{"compound": "NiBe4B", "space_group": "R3m", "method": "r2SCAN", "K0 [GPa]": 178}
{"compound": "VCsF3", "space_group": "#194", "system": "transition: Néel", "method": "r2SCAN+U fit to orders, mean field", "mean-field T_N from exchange constants fitted to magnetic orderings [K]": 242}